Compound, Theory, Remark, Single-path hopping rate in the most favourable direction at 25 °C [s⁻¹], Single-path hopping rate in the most favourable direction at 100 °C [s⁻¹], Single-path hopping rate in the most favourable direction at 250 °C [s⁻¹], Single-path hopping rate in the most favourable direction at 400 °C [s⁻¹]
single Cl adatom on bare rutile TiO2(110), transition-state theory on PBEsol with r²SCAN+rVV10's prefactor, the same calculation in r2SCAN+rVV10 missed its lab check on barriers; depends on the slab's thickness, 2.6e+06, 4.5e+07, 1.2e+09, 7.2e+09